When an ordered monolayer of the amine C12H27N (R-NH2 → RNH2*, R = dodecyl) on bare Rh(111) (4.6 molecules per nm², 2 per cell) is calculated with rev-vdW-DF2 (remark: not checked against measurements), the reaction energy per molecule (from the uncoated surface and the gas, negative if favourable) is -1.93 eV, the reaction energy per area (from the uncoated surface and the gas, negative if favourable) is -8.9 eV/nm² and the work function of the uncoated surface is 5.46 eV.
We ran BEEF-vdW on rev-vdW-DF2 geometries on an ordered monolayer of the alkyne C12H5F17 (R-C≡CH → RCC* + ½ H2, R = 1H,1H,2H,2H-perfluorodecyl) on clean Ru(0001) (1-molecule cell, 2.65 molecules/nm²) (remark: not checked against measurements) and found that its reaction energy per molecule (from the uncoated surface and the gas, negative if favourable) is -2.83 eV and its work function of the uncoated surface is 5.24 eV.
We ran optB88-vdW on rev-vdW-DF2 geometries on an ordered monolayer of the sulfonic acid C18H38O3S (R-SO3H → RSO3* + H*, R = octadecyl, H* on a surface anion) on bare β-Ga2O3(010) (1.46 molecules per nm², 1 per cell) (remark: not checked against measurements; the uncoated surface has a lower, rebuilt form) and found that its reaction energy per molecule (from the uncoated surface and the gas, negative if favourable) is -5.38 eV.
We ran BEEF-vdW on rev-vdW-DF2 geometries on an ordered monolayer of the carboxylic acid C7H5F9O2 (R-COOH → RCOO* + ½ H2, R = 1H,1H,2H,2H-perfluorohexyl) on clean Pt(111) (1-molecule cell, 3 molecules/nm²) (remark: not checked against measurements) and found that its reaction energy per molecule (from the uncoated surface and the gas, negative if favourable) is -0.41 eV and its work function of the uncoated surface is 5.92 eV.